| Formula | Space group | Case | Functional | Remark | Result |
|---|---|---|---|---|---|
| ordered CdS0.5Se0.5 | P3m1, trigonal | -3.6% biaxial strain in the (0001) plane, other dimensions held | Stillinger-Weber (force field) | - | energy relative to the unstrained cell 31.64 meV/atom; mean in-plane stress, positive in tension -5.685 GPa |
| GaReBe4 | F-43m, cubic | +3% uniaxial strain along [111], other dimensions held | DFT (PBEsol) | doubtful | energy relative to the unstrained cell 4.872 meV/atom |